[r2SCAN+rVV10] SbAs7O20 (021) (P1, no. 1) (remark: may be polar): surface energy per unit area = 1.32 J/m²
[DFT (r2SCAN)] AlIn4Nb2 (P4/mbm, no. 127), slab: large (remark: −1.60 eV on another face): energy of nitrogen adsorption with the regularized-restored SCAN (r²SCAN) functional = -1.92 eV
[r2SCAN+rVV10] In4SbAs3 (010) (Pmn21, no. 31): VBM depth below vacuum = 4.92 eV
[hybrid DFT (HSE06)] silver hexafluorotantalate (P42/mcm, no. 132): calculated min. direct gap = 5.55 eV
[DFT (r2SCAN)] Ti2MoAl (Pmma): V/N = 16.1 Å³/atom
[HSE06 (on a learned potential's structures, which DFT didn't relax again where its forces were small, with any size correction from that potential's own relaxations, and in HSE06's lattice)] nickel orthovanadate (P4332, no. 212), ion: Cu, by: interstitial, directions: 1: copper interstitial migration energy along the most favorable pathway (HSE06) = 2.67 eV
[r2SCAN+U] RhCo7As16O48 (C2/m, no. 12): magnetization M = 0.03 μB per atom
[hybrid DFT (HSE06)] monoclinic fergusonite lutetium niobate: calculated min. direct gap = 5.42 eV, calculated SOC-corrected band gap = 5.30 eV, density ρ = 7.73 g/cm^3, E_hull (compound itself excluded from the hull) = -90 meV per atom
[DFT (r2SCAN)] TiPtMg2Cs2Sb2O12 (P2, no. 3): calculated band gap = 2.27 eV
[DD-RSH-CAM with spin-orbit coupling] W5Nb8Sn4O39 (P4, no. 75): calculated band gap = 2.65 eV
[a learned potential (on structures that it relaxed and DFT didn't)] praseodymium titanate (Fd-3m, no. 227), ion: H, by: interstitial, directions: 3: MLIP hydrogen interstitial migration energy for three-dimensional diffusion = 0.63 eV
[r2SCAN+rVV10] Hf2BBi (P63/mmc, no. 194): density ρ = 12.61 g/cm^3, E_hull (compound itself excluded from the hull) = -14 meV per atom, cohesive energy = 6.14 eV atom⁻¹, electronic density of states at the Fermi level N(E_F) = 0.47 per eV per atom
[hybrid DFT (HSE06)] Sr4GeTe2 (Pnma, no. 62): calculated min. direct gap = 0.25 eV, calculated SOC-corrected band gap = 0.26 eV
[DFT (r2SCAN)] Ni6Sr3As2P4 (Immm, no. 71): V/N = 17.3 Å³/atom
[DFT (r2SCAN)] Mo2Ti6Sc2NaN11 (R-3m, no. 166): formation energy from the elements = -1.63 eV atom⁻¹
[hybrid DFT (HSE06)] ZnMgSi2N4 (Pc, no. 7): calculated min. direct gap = 5.50 eV